DFT results

Calculations on the point defect Ir(Ru) in Ru2AlSi [No. 123] (1 out of 16) with r2SCAN+SOC yield an average DOS within approximately ±0.4 eV of the Fermi level of 0.347 states/eV per atom.
Calculations on Tl substituting for In in Sm3InN [Pm-3m] (1 in 8) with r2SCAN meta-GGA yield an average DOS within approximately ±0.4 eV of the Fermi level of 1.628 states/eV per atom, a DOS spin polarization near E_F of 58.58 %, a cell spin magnetic moment of 136.4 μB and a largest on-site spin moment of 5.399 μB.